[ωB97M-V//ωB97X-D3(BJ)] gas-phase dissociation Te(OH)(OtBu)⁻ → Te(OtBu) + OH⁻ (remark: not checked against measurements): reaction energy for dissociation at 0 K = 2.19 eV
[r2SCAN] Si-I, defect pair of a substitutional Pt atom and the Na interstitial (Pt_Si–Naᵢ), in the q = -1 charge state (remark: such values missed their lab check; the ground state's spin is unsure; one k-point can split like atoms by about 0.3 eV; the frozen core may make Si's shifts 10 to 20% too large): initial-state chemical shift of the Si 2p binding energy with respect to the defect-free host, averaged over 2 atoms located 2.1 Å from the center of the defect = -0.41 eV, Si 2p BE shift vs. the defect-free crystal in the initial-state approximation (single atom 3.1 Å from the defect centre, 3rd highest in value of 3 environments at this distance) = -0.49 eV, initial-state Si 2p core-level binding-energy shift relative to the perfect crystal, averaged over 2 atoms 3.1 Å from the defect center (2nd highest value among 3 site types at that distance) = -0.25 eV, mean initial-state Si 2p core-level shift (ΔBE) from the perfect lattice for 2 atoms in the shell 3.1 Å from the defect center, highest in value of the shell's 3 environments = -0.16 eV, initial-state Si 2p BE shift vs. pristine bulk (one atom, 3.2 Å from defect center) = -0.81 eV, initial-state chemical shift of the Si 2p binding energy with respect to the defect-free host, averaged over 2 atoms located 3.5 Å from the center of the defect = 0.04 eV
[r2SCAN on HSE06 geometries] sapphire (Al₂O₃), defect pair of a Zr-for-Al substitution and the H interstitial (Zr_Al–Hᵢ), charge +1, spin 1/2, about C1 symmetry, nucleus: O with 4 Al at 1.88 to 2.00 Å and 1 H at 2.12 Å, 2.12 Å from the atom with the most spin (remark: this charge is never the stable one): nuclear quadrupole coupling constant of ¹⁷O = 2.13 MHz, net unpaired spin inside the atomic Voronoi polyhedron = 0.034 electrons
[RPBE//rev-vdW-DF2] CH3C(CH2)NCCH3 adsorbed on Co/Si-terminated CoSi2(110) (remark: the same calculation in rev-vdW-DF2 missed its lab check; the surface itself rearranges): formation energy w.r.t. CH₄(g) + NH₃(g) + H₂(g) = 6.19 eV
[LAK on r2SCAN geometries] CdTe:I (F-43m, N_I = 4.5×10²⁰ cm⁻³, 3.12% of Te sites), periodically repeated neutral impurity, at the pure host's r2SCAN+rVV10 lattice constants, SOC not included (remark: not checked against measurements): ΔE_VBM (doped minus undoped, host cores aligned) = -0.053 eV, Bloch spectral weight of the VB edge = 98 %, percentage contribution of iodine to the valence band maximum (VBM) = 0.7 %, energy shift of the bottom of the conduction band on doping, with the cores of the host atoms lined up = -0.051 eV, unfolded spectral weight of the conduction band minimum = 100 %, atom-projected weight of I at the conduction band edge EC = 1.0 %
[LC-ωPBE-D3(BJ)/SMD//B3LYP-D4] the aqueous cleavage of the In-P bond of In(OH)2(H2O)-PH2 (a cluster model of InP) by acid hydrolysis with H3O⁺, no further explicit waters, etchant at 1 mol/L, hydrolysis (remark: this method missed its lab check; the change with temperature is unreliable; the metal has fewer neighbors than in many solids, so may react far more easily than its film; the metal may hold too few waters; with so few waters the barrier may be far off; ωB97M-V's barriers on metals are below measured ones): log10 of the Eyring rate constant per bond (s⁻¹) at 80 °C and 1 M etchant = -1.9, log10 of the Eyring rate constant per bond (s⁻¹) at 160 °C and 1 M etchant = 0.6
[HSE06 on r2SCAN geometries] AlN in P63mc, S on N's site at the threading edge (a-type) dislocation, Burgers vector 1/3⟨11-20⟩, line along [0001], glide plane (1-100), core structure: 4 ring, one defect per 10.0 Å of line (remark: the same calculation in r2SCAN missed its lab check in Si; the clean core has a lower form, which was corrected for; the core shifts or is rebuilt, so it depends on the defects' spacing): binding energy to the dislocation in charge state +1 (positive = attractive) = 2.46 eV
[r2SCAN+rVV10] amorphous LaAlO3, one He atom, at one cell's lowest site, centred 2.49 Å from the nearest atom of the undisturbed glass, closest contact He to O 2.57 Å (remark: not checked against measurements; a learned potential made the glass; a lower site may be missing): solution energy E_sol (gas-phase reference, negative = bound) = 0.20 eV, ZPE correction to the solution energy = 0.05 eV
[r2SCAN+rVV10//rev-vdW-DF2] the reaction Ru(tmm)(CO)3* → Ru(CO)3* + tmm* on Ru(10-15) precovered with 8.9 O per nm², 1.69 nm² cell, tmm: trimethylenemethane (remark: the same calculation in rev-vdW-DF2 missed its lab check on clean surfaces' barriers; the layer has a lower arrangement that the search missed; the layer rearranges into a higher form than its reference, and a lower one may exist; the search may have missed a lower arrangement of the layer; the clean surface's value is doubtful): change in apparent activation energy relative to the clean surface, both measured from the gas phase = 2.95 eV
[HSE06] oxygen vacancy in amorphous In–Zn–O (In:Zn = 2:1), averaged over 9 sites, each O site surrounded by 3 In + 1 Zn, Fermi level at the conduction band minimum, referenced to ½O₂ (remark: a learned potential made the glass; not checked against measurements): energy of formation for charge state +2 = 1.86 eV
[r2SCAN] amorphous In-Ga-O with In:Ga = 1:5, O atom (bonded to 3 Ga; 3.08 Å from the defect) at interstitial H (charge -1; as a hydroxyl; nearest metals Ga at 2.2 Å, Ga at 2.4 Å, In at 2.7 Å, In at 3.0 Å and Ga at 3.2 Å) (remark: such values missed their lab check; a learned potential made the glass; metals trap two of the electrons, and in HSE06 such forms are almost never as stable as charge +1; includes a lasting rearrangement of the glass): oxygen-17 quadrupolar coupling C_Q = 6.20 MHz, asymmetry ηQ of the quadrupole coupling tensor = 0.27
[ωB97X-D3(BJ)] ligand-exchange reaction (COD)Ru(CH₂CHCH₂)₂ + SiH₂Cl₂ → (COD)Ru(CH₂CHCH₂)Cl + SiH₂ClCH₂CHCH₂ in the gas phase, cod: 1,5-cyclooctadiene: entropy change from separated reactants to the transition state on the singlet potential energy surface at 298 K and 1 bar = -175.2 J/(mol K), vibrational zero-point component of Δ‡H on the singlet PES referenced to the separated reactants = 0.5 kJ/mol